- Al12NiCo in P-1: r2SCAN meta-GGA mean density of states in a window of roughly ±0.4 eV centred on EF 0.386 states/eV per atom
- SnTa2TiS8 in P2/m: r²SCAN+D3(BJ) mean density of states in a window of roughly ±0.4 eV centred on EF 0.449 states/eV per atom, isotropic shear modulus μ (Hill approximation) 28.16 GPa, Hill Young's modulus EH 68.46 GPa, isotropic Poisson ratio (VRH) 0.215